Task: estimate the r2SCAN result for the (1 1 0) surface of galena (lead sulphide) (10.4 Å thick film) (remark: doubtful: it includes the strain energy of another functional's geometry).
Answer: surface formation energy 0.55 J/m^2

Task: estimate the PBE result for the (110) surface of V2RuFe [P4/mmm] (6.2 Å film) (remark: doubtful: it includes the strain energy of another functional's geometry).
Answer: surface formation energy 2.57 J/m^2